Computed values

Within r²SCAN, a Ga atom (bonded to 4 O; 3.10 Å from the defect) at interstitial H (charge -1; as a hydroxyl; nearest metals Ga at 2.4 Å, Zn at 2.5 Å, Ga at 3.1 Å, Ga at 3.6 Å and Zn at 3.6 Å) in low-density a-InGaZnO4 (ρ = 5.24 g/cm³) (remark: not checked against measurements; a learned potential made the glass; it may ionize in a larger cell; metals trap two of the electrons, and in HSE06 such forms are almost never as stable as charge +1; includes a lasting rearrangement of the glass; without the cell's charged background, about 0.2 eV higher per unit of positive charge; with the core hole its sign may differ) is found to have an initial-state Ga 1s core-level binding energy shift relative to the Ga average in the defect-free film of -0.10 eV and an initial-state Ga 1s core-level binding energy shift relative to the same atom in the defect-free structure of -0.08 eV.